DFT (r2SCAN) run on Sr2Mg5Zn12 (R-3m) finished: mean Bader basin volume (Sr) = 19.6 Å³, mean Bader basin volume (Mg) = 7.3 Å³, mean Bader basin volume (Zn) = 23.3 Å³
r2SCAN+rVV10 run on ordered Mg0.5Hg0.5Se (P3m1) finished: mean Bader basin volume (Mg) = 7.0 Å³, mean Bader basin volume (Hg) = 26.6 Å³, mean Bader basin volume (Se) = 38.3 Å³